First-principles data

According to r2SCAN+rVV10, AlCoLa₂O₆ [R3̄, rhombohedral] has a formation energy of -3.17 eV/atom.

At the rev-vdW-DF2 level, PtSn₂Hf₂Se₁₀ [Cm, monoclinic] (remark: doubtful: it includes the strain energy of another functional's geometry) shows a formation energy of -0.72 eV/atom.

At the PET-OMat-S (machine-learned potential) level, Ni2AuAgSn4 [C2/m] shows a formation energy of -0.17 eV/atom.

At the r2SCAN+SOC level, HfScGe₄ [Amm2, orthorhombic] (remark: doubtful: it includes the strain energy of another functional's geometry) shows a formation energy of -0.55 eV/atom.

According to MACE-MPA-0 (machine-learned potential), GaAlIn₆Ba [P4mm, tetragonal] (remark: doubtful: it relaxed to a cell whose proportions differ from the given one's by over 8%) has a formation energy of -0.14 eV/atom.

At the MACE-MPA-0 (machine-learned potential) level, U₃HfN₄ [Pm3̄m, cubic] shows a formation energy of -1.47 eV/atom.

At the LDA level, ordered BiSeI₀.₅Cl₀.₅ [Pmn2₁, orthorhombic] (remark: doubtful: it includes the strain energy of another functional's geometry) shows a formation energy of -0.61 eV/atom.

At the LDA level, K3InBr4 [I4/mmm] (remark: doubtful: it includes the strain energy of another functional's geometry) shows a formation energy of -1.66 eV/atom.

According to r2SCAN+D3(BJ), Zn₃Li₃Cu₈ [C2/m, monoclinic] (remark: doubtful: it includes the strain energy of another functional's geometry) has a formation energy of -0.08 eV/atom.

According to HSE06+D3(BJ), a 2D sheet of Sb₃Se₄ [R3̄m, rhombohedral] (1 ML) (remark: doubtful: it includes the strain energy of another functional's geometry) has a formation energy of -0.08 eV/atom.

In experiments on Ag2MoO4 (Fd-3m), the formation enthalpy is -200.4 kcal/mol. According to MS2, silver molybdate [Fd3̄m, cubic] (remark: doubtful: it includes the strain energy of another functional's geometry) has a formation energy of -1.15 eV/atom.

According to PBEsol, InGaCrAlO6 [R3] has a formation energy of -2.15 eV/atom.

According to HSE06, CuY₂Te [Cmcm, orthorhombic] (remark: doubtful: it includes the strain energy of another functional's geometry) has a formation energy of -0.89 eV/atom.

According to LDA, Mg4In5Ga [P4/mmm] (remark: doubtful: it includes the strain energy of another functional's geometry) has a formation energy of -0.08 eV/atom.

According to LDA, Mo₂VZr₃Ge₄ [Amm2, orthorhombic] (remark: doubtful: it includes the strain energy of another functional's geometry) has a formation energy of -0.56 eV/atom.

According to PET-OMat-S (machine-learned potential), CaTi2In3Ga [Fmm2] has a formation energy of -0.28 eV/atom.

According to vdW-DF-cx, HfCo2P2 [P-3m1] (remark: doubtful: it includes the strain energy of another functional's geometry) has a formation energy of -0.94 eV/atom.

At the PBEsol level, BeNaP [P4/nmm, tetragonal] shows a formation energy of -0.46 eV/atom.

According to PET-OMat-S (machine-learned potential), Ni₆Fe₃Mn [P2₁/m, monoclinic] has a formation energy of -0.06 eV/atom.

According to LDA, BiSb₃Se₄Cl₄ [Cm, monoclinic] has a formation energy of -0.60 eV/atom.

According to r2SCAN, Ru₂TaMg [Fm3̄m, cubic] has a formation energy of -0.39 eV/atom.

At the optB88-vdW level, Cu2HfS3 [P21/m] (remark: doubtful: it includes the strain energy of another functional's geometry) shows a formation energy of -1.07 eV/atom.

At the rev-vdW-DF2 level, V3Te4Se2 [Cm] shows a formation energy of -0.45 eV/atom.

According to PBEsol, SnCd₄Se₅ [I4/mmm, tetragonal] has a formation energy of -0.47 eV/atom.

According to PET-OMat-S (machine-learned potential), ordered In₂.₅Ga₀.₅N₂Sb [Cm, monoclinic] has a formation energy of 0.13 eV/atom.

According to MS-B86bl, L21 InPd₂Ti (remark: doubtful: it includes the strain energy of another functional's geometry) has a formation energy of -0.65 eV/atom.

At the BEEF-vdW level, Mg₆Si₂N [Fm3̄m, cubic] shows a formation energy of -0.21 eV/atom.

At the mBEEF level, ordered ScAs₀.₁₂₅P₀.₃₇₅Sb₀.₅ [I4/mmm, tetragonal] (remark: doubtful: it includes the strain energy of another functional's geometry) shows a formation energy of -1.20 eV/atom.

At the r2SCAN level, Sc2ZrNiAu2Al3 [Amm2] shows a formation energy of -0.78 eV/atom.

According to WC, ordered In₀.₇₅Ga₀.₂₅As₀.₂₅P₀.₂₅Sb₀.₅ [Amm2, orthorhombic] has a formation energy of -0.11 eV/atom.

At the r2SCAN level, WTiB₂ [Pmc2₁, orthorhombic] shows a formation energy of -0.82 eV/atom.

According to AM05, ordered Ba₀.₅Ca₀.₅Ga₃Si₀.₅Ge₀.₅ [Amm2, orthorhombic] (remark: doubtful: it includes the strain energy of another functional's geometry) has a formation energy of -0.39 eV/atom.